DFT (PBEsol) predicts that orthorhombic Ca₂MgPd₂ in Immm, #71 (+2.4% equibiaxial strain in (001)) has a lowest zone-centre optic mode frequency (negative when imaginary) of 97.13 1/cm.

vdW-DF2 gives trigonal HfMo₂O₈ in P-3m1, #164 (-3.6% equibiaxial strain in (0001)) a lowest zone-centre optic mode frequency (negative when imaginary) of -73.38 1/cm.

DFT (PBEsol) gives cubic ZnSe (+3% uniaxial deformation along [001]) a lowest zone-centre optic mode frequency (negative when imaginary) of 204.7 1/cm.

PET-OMat-S+D3(BJ) (machine-learned potential) gives CB4Cl6O in R3m (at 1.5 GPa) a lowest zone-centre optic mode frequency (negative when imaginary) of 11.63 1/cm.

PET-MAD-S 1.6+D3(BJ) (machine-learned potential) gives Mg8SeSTe6 in Pm a lowest zone-centre optic mode frequency (negative when imaginary) of 42.16 1/cm.

DFT (PBEsol) predicts that tetragonal La₂PtSe in P4/mmm, #123 has a lowest zone-centre optic mode frequency (negative when imaginary) of 57.89 1/cm.

DFT (r2SCAN) gives hexagonal ordered Rb₂NaAs₀.₅P₀.₅ in P-6m2, #187 (at the lattice parameters of K₄Na₂AsP) a lowest zone-centre optic mode frequency (negative when imaginary) of 52.10 1/cm.

DFT (PBEsol) gives CaTe3 in Aea2 a lowest zone-centre optic mode frequency (negative when imaginary) of -57.21 1/cm.

DFT (r2SCAN) predicts that hexagonal FrLuTe₂ in P6₃/mmc, #194 has a lowest zone-centre optic mode frequency (negative when imaginary) of 24.76 1/cm, an ε∞ (isotropic average) of 6.044, a directionally averaged long-wavelength refractive index of 2.458 and a birefringence (ne − no) of -0.181.

hybrid DFT (HSE06) predicts that cubic MgScPdIn in F-43m, #216 has a lowest zone-centre optic mode frequency (negative when imaginary) of 59.40 1/cm.

HSE06+D3(BJ) predicts that monoclinic Ca₂CdIBr₅ in Cm, #8 (ε = +2.4% along [010], all other strain components zero) has a lowest zone-centre optic mode frequency (negative when imaginary) of 30.46 1/cm.

BEEF-vdW predicts that tetragonal TiNbCN in P4/mmm, #123 (at the lattice parameters of ZrNbCN) has a lowest zone-centre optic mode frequency (negative when imaginary) of 153.4 1/cm.

DFT (PBEsol) predicts that rhombohedral In₇P₄As₂Sb in R3m, #160 has a lowest zone-centre optic mode frequency (negative when imaginary) of 23.87 1/cm, an average lattice thermal conductivity at 300 K of 9.634 W/(m K), a 300 K lattice thermal conductivity (LTC) transverse to the c axis of 10.85 W/(m K), a lattice thermal conductivity κL along c at 300 K of 7.193 W/(m K) and a mean κ_lat of the monoisotopic crystal at T = 300 K of 9.661 W/(m K).

PET-OMAD-S (machine-learned potential) gives trigonal CaMgPd₂Si₂ in P-3m1, #164 a lowest zone-centre optic mode frequency (negative when imaginary) of 99.73 1/cm.

PET-OMAD-S (machine-learned potential) gives monoclinic ordered Si₀.₅Ge₀.₃₇₅Sn₀.₁₂₅ in Cm, #8 (-2% equibiaxial strain in (001)) a lowest zone-centre optic mode frequency (negative when imaginary) of 25.13 1/cm.

DFT (r2SCAN) gives orthorhombic ordered Sn₀.₂₅Ge₀.₃₇₅Si₀.₃₇₅ in Cmm2, #35 a lowest zone-centre optic mode frequency (negative when imaginary) of 68.99 1/cm.